AlTe (Fm-3m)
functional: HISS
average volume per atom: 24.4 Å³/atom

tetragonal AlRh (P4$_{2}$/mmc, tetragonal)
functional: DFT-PBEsol
average volume per atom: 13.9 Å³/atom